With r2SCAN, we obtain for rhombohedral Ti5Mo3 [R-3m, rhombohedral] a spectral width of the hyperbolic region of 0.00 eV, a C* of 2, a L* of 78.6, an a* value of 2, a CIE 1976 colour parameter b* of 0.0 and a lowest principal plasma energy of 2.99 eV.

Calculations on CaCu5-type SrCu5 [P6/mmm] with the RPA on formation and cohesion (on r²SCAN's orbitals) yield a RPA formation energy of -0.07 eV per atom and a cohesive energy in the random-phase approximation of 3.04 eV per atom.

With r²SCAN+rVV10, we obtain for monoclinic K2Sc3Te6 [C2/m, monoclinic] a calculated band gap Eg of 0.0 eV.

Calculations on K2CrO3 [C2/c] with r²SCAN+U (remark: the magnetic order is undecided) yield a net magnetic moment μ of 0.3 μ_B/atom.

With r2SCAN, we obtain for monoclinic SrMg2Ga2N4 [Cm, monoclinic] a maximum thickness-mode coupling k_t² for longitudinal bulk acoustic waves of 1.5 %, a highest longitudinal piezoelectric charge constant of 5.2 pC/N, a piezoelectric coefficient e33 along the direction of its maximum of 0.65 C m⁻², a maximum e31,f of 0.65 C m⁻², a maximum piezoelectric voltage constant g33 of 36.7 mV m/N and a largest ratio of the squared effective piezoelectric coefficient e31,f to the absolute permittivity of 2.9 GPa.

With HSE06, on the structure from r²SCAN+U, we obtain for CoMn2O4 [I41/amd] a high-frequency dielectric constant of 5.01.

With r2SCAN, we obtain for cubic Sc3ZnN [Pm-3m, cubic] a shear modulus of 92 GPa and an E-modulus of 217 GPa.

With r2SCAN, we obtain for the (101) face of tetragonal AgZn2AlO4 [I-42m, tetragonal] a γ_surf of 0.9 J/m².